Computed values

tetragonal AgAu4Mn(101) surface (P4/mmm, no. 123), 9.4-Å-thick slab by BEEF-vdW (remark: not the ground state; doubtful) → density of states within about 0.2 eV of the Fermi level 0.386 states/eV per atom, spin polarisation near the Fermi level -18.03 %
LaScP (I4/mmm), (100) surface, 6.3 Å film by rev-vdW-DF2 → density of states within about 0.2 eV of the Fermi level 1.138 states/eV per atom
orthorhombic Se4TaW (Pmma, no. 51), free-standing 2D crystal, 1-layer by r2SCAN meta-GGA → density of states within about 0.2 eV of the Fermi level 0.453 states/eV per atom
MnCoPtGa (F-43m), (110) surface, 4.2 Å film by HSEsol → density of states within about 0.2 eV of the Fermi level 0.330 states/eV per atom, spin polarisation near the Fermi level -26.09 %, largest spin moment on one atom 4.246 μB
cubic AgAlScZn(110) surface (F-43m, no. 216), 9.1-Å-thick slab by rVV10 → density of states within about 0.2 eV of the Fermi level 0.504 states/eV per atom
monoclinic Cu2PdSc8(110) surface (C2/m, no. 12), 8.9-Å-thick slab by HSE06 hybrid DFT → density of states within about 0.2 eV of the Fermi level 0.831 states/eV per atom
trigonal Cu5NiRu2(11-20) surface (P3m1, no. 156), 5.1-Å-thick slab by HSE06 hybrid DFT → density of states within about 0.2 eV of the Fermi level 0.420 states/eV per atom
IrPdZnSn (I-4m2) by DFT (PBEsol) → density of states within about 0.2 eV of the Fermi level 0.330 states/eV per atom, mean Fermi velocity 7.354 10⁵ m/s, shear modulus (Hill average) 47.83 GPa, Young's modulus (Hill average) 132.2 GPa, elastic constant C11 218.5 GPa, elastic constant C12 157.8 GPa
Ca2In6Mg, thin (10-10)-oriented layer, around 11 Å in thickness, indices relative to the ordered structure's axes by DFT-LDA → density of states within about 0.2 eV of the Fermi level 0.410 states/eV per atom
cubic IrScYZn(110) surface (F-43m, no. 216), 7.1-Å-thick slab by vdW-DF3-opt1 → density of states within about 0.2 eV of the Fermi level 0.786 states/eV per atom
tetragonal Au5CaLa4(110) surface (P4/mmm, no. 123), 10.4-Å-thick slab by optB88-vdW → density of states within about 0.2 eV of the Fermi level 0.870 states/eV per atom
PtGe2 (Fm-3m) by BLYP → density of states within about 0.2 eV of the Fermi level 0.420 states/eV per atom, mean Fermi velocity 7.549 10⁵ m/s
ZrPtGe (Pnma), (010) surface, 7.9 Å film by r2SCAN+D3(BJ)-ATM → density of states within about 0.2 eV of the Fermi level 0.628 states/eV per atom
Co5InAl4 (P4/mmm), (110) surface, 4.0 Å film by DFT (PBEsol) → density of states within about 0.2 eV of the Fermi level 1.319 states/eV per atom, spin polarisation near the Fermi level -60.84 %, largest spin moment on one atom 1.359 μB
Ca2Pt2Cd, (010) film, about 9 Å thick, with Ni for the outermost Pt by HSE06 hybrid DFT → density of states within about 0.2 eV of the Fermi level 0.288 states/eV per atom
tetragonal Ag5Ga4(110) surface (I4/mmm, no. 139), 7.0-Å-thick slab by DFT (PBEsol) → density of states within about 0.2 eV of the Fermi level 0.335 states/eV per atom